Formula  Symmetry  System  Functional  Remark  Isotropic ¹⁴N hfcc [MHz]  Axial part b of the ¹⁴N hyperfine interaction (A∥ = a_iso + 2b) [MHz]  e²Qq/h (¹⁴N) [MHz]  Asymmetry of the EFG tensor  Spin-up minus spin-down electron count in the atom's Voronoi cell [electrons]  s-projected spin magnetization within the atom's PAW sphere [electrons]
wurtzite AlN  P63mc  Ge on Al's site next to a vacancy of N, charge -3, spin 1/2, about Cs symmetry, nucleus: N with 4 Al at 1.88 to 1.92 Å, 3.76 Å from the atom with the most spin, mean of 2 alike  HSE06  -  11.2  1.63  0.12  0.67  0.036  0.004
wurtzite gallium nitride  P63mc  (P_N + Be_i) complex, charge +1, spin 1/2, about Cs symmetry, nucleus: N with 4 Ga at 1.93 to 1.95 Å, 2.89 Å from the atom with the most spin  HSE06  this charge is never the stable one  46.5  3.05  -0.22  0.74  0.073  0.015